Q: What does HSE06 (partly with r2SCAN force constants) + T-matrix and Boltzmann transport give for La incorporated on the Si sublattice in 4H-carborundum in P63mc (4H polytype, quasi-cubic (k) Si site, neutral, 1 unpaired electron, averaged over directions) (remark: the same calculation in r2SCAN missed its lab check; leaves out scattering by the defect's spin or reorientation; from a small supercell, whose images affect the defect strongly; the force constants are rough)?
A: The κ_L at 300 K with 1 × 10¹⁷ defects/cm³ is 464 W/mK, the κ_lat(300 K) at a defect concentration of 1×10¹⁸ cm⁻³ is 421 W/mK, the k_L (300 K, defect conc. 1e19 cm⁻³) is 298 W/mK and the k_ph (300 K, defect conc. 1e20 cm⁻³) is 120 W/mK.